Computed values

compound  symmetry  case  theory  E_f [eV/atom]
triclinic InMo6Se4S4  P1  -  r2SCAN+rVV10  -0.7
IrPdB  Fdd2  -  r2SCAN  -0.3
Bi15AlO24  P1  -  r2SCANh  -1.3
monoclinic Lu6MnIn5O18  Cm  -  r2SCANh  -2.9
CdIn4As4Se  R3m  -  r2SCANh  -0.5
orthorhombic GdTiSbO6  Pna2_1  -  r2SCAN  -2.8
monoclinic Lu8ZnAl4O18  P2_1  spin-restricted  r2SCAN  -3.5
orthorhombic K2ZnGe2O6  C222_1  -  r2SCAN  -1.9
Y7Al24MoO48  C2  -  r2SCAN  -3.4
orthorhombic Nb2Al3  Fdd2  -  r2SCAN  -0.4
rhombohedral Li2Cu3Zn  R-3m  -  r2SCAN  -0.1
orthorhombic HfMoAl  Imma  -  r2SCAN  -0.3